DFT results

Q: What does scalar-relativistic r²SCAN give for a free pair of neutral magnesium and iridium atoms (most stable electronic state found, E = 0 for the dissociated atoms) (remark: not checked against measurements)?
A: The pair potential V(r) at r = 0.25 Å is 8735.7 eV, the pair potential V(r) at r = 0.3 Å is 5570.9 eV, the pair potential V(r) at r = 0.35 Å is 3736.5 eV, the pair potential V(r) at r = 0.4 Å is 2606.7 eV, the pair potential V(r) at r = 0.45 Å is 1862.7 eV and the pair potential V(r) at r = 0.5 Å is 1350.2 eV.

Task: estimate the transition-state theory on ωB97M-V//r²SCAN+rVV10 result for butanal adsorbed on amorphous SiO₂ with 4.1 OH/nm² (lateral cell area 1.45 nm², under 10 Pa of gas) (remark: not checked against measurements; one patch of a glass that a learned potential made; the slab has a lower form).
Answer: common logarithm of the fraction of sites occupied by the intact molecule at equilibrium at 250 °C, disregarding reactions -3.1

Q: What does optB88-vdW//rev-vdW-DF2 give for Ti(CH₃)Cl₃ adsorbed on Si-terminated TiSi₂(111) (Strukturbericht C54) (remark: the same calculation in rev-vdW-DF2 missed its lab check on binding energies; some starts fell apart, so it may be short-lived)?
A: The harmonic ΔG_ads at 200 °C, 10 Pa is 0.27 eV, the harmonic ΔG_ads at 300 °C, 10 Pa is 0.55 eV and the harmonic ΔG_ads at 400 °C, 10 Pa is 0.82 eV.

Q: What does r²SCAN+rVV10 give for rock salt AlN with Gd on 16.7% of the cation sites (stress-free, one quasi-random Al40Gd8N48 cell) (remark: this method missed its lab check)?
A: The total energy relative to the wurtzite structure is 425.1 meV per formula unit.

Task: estimate the HSE06 on r²SCAN geometries result for a Ga atom (bonded to 4 O at 1.83 to 1.85 Å) in a-In–Ga–Zn–O with cation ratio In:Ga:Zn = 1:3:2 (quenched, defect-free, sample ID 3) (remark: such values missed their lab check; a learned potential made the glass).
Answer: C_Q(⁷¹Ga) 16.5 MHz

Q: What does RPBE//rev-vdW-DF2 give for MoO₂Cl* dissociation to MoOCl* and O* on the Mo/N termination of β-Mo₂N(001) (remark: this method puts whole depositions too far uphill)?
A: The energy of reaction with all species adsorbed separately is 0.40 eV.

Q: What does r²SCAN+rVV10 give for La-doped antipolar orthorhombic Pbca Hf₀.₅Zr₀.₅O₂ with 6.25% La on the cation sites and 1.56% charge-compensating O vacancies on the O sites (epitaxially strained to the (111) plane of the polar phase at -2% biaxial strain, in its own lowest-energy orientation, single Hf₁₅Zr₁₅La₂O₆₃ SQS) (remark: not checked against measurements)?
A: The relative energy (polar Pca2_1 film = 0) is -7.3 meV per formula unit.

Task: estimate the HSE06 result for interstitial H in the SiO₂/Si(110) interface region (d = 1.5 Å into Si from interface 1, 2-fold Si coordination for q = +1, 1-fold for q = -1) (remark: one site in one model; its depth differs with its charge; this method missed its lab check).
Answer: defect level (+1/-1) above EV of silicon 1.00 eV, distance of the (+1/-1) trap level below EC of Si 0.12 eV, +1/-1 trap level above the valence band edge of amorphous SiO₂ 4.54 eV and EC − Et (+1/-1, a-SiO₂) 2.93 eV

Task: estimate the PBE0-D3(BJ)//ωB97X-D3(BJ) result for the formation of the MoF₂⁺/OH⁻ ion pair in electron collisions with free MoF₂(OH) molecules (remark: not checked against measurements).
Answer: 0 K thermochemical threshold energy 11.55 eV

Task: estimate the HSE06 (partly with r²SCAN force constants) + T-matrix and Boltzmann transport result for As-site Ge (Ge_{As}) in aluminum arsenide (AlAs) ([defect] = 1×10²⁰ cm⁻³, q = -1, ignoring scattering from mobile carriers) (remark: the same calculation in r2SCAN missed its lab check on dopants that give free carriers; the defect's scattering is probably a little low; the change in the bonds probably reaches beyond the atoms calculated).
Answer: lattice thermal conductivity at room temperature with a boundary scattering length of 20 nm 8.78 W m-1 K-1, lattice thermal conductivity at room temperature with a boundary scattering length of 100 nm 23.6 W m-1 K-1 and lattice thermal conductivity at room temperature with a boundary scattering length of 1000 nm 55.5 W m-1 K-1

Q: What does CCSD(T)//ωB97X-D3(BJ) give for the gas-phase dissociative electron attachment e⁻ + MoCl2 → MoCl + Cl⁻ (remark: not checked against measurements)?
A: The 0 K thermochemical threshold energy is 0.39 eV.

Task: estimate the r²SCAN-D4//ωB97X-D3(BJ) result for dissociative electron attachment to gas-phase BiI₂ yielding BiI⁻ + I (remark: not checked against measurements; a ground state's spin is unsure).
Answer: 0 K thermochemical threshold energy 0.07 eV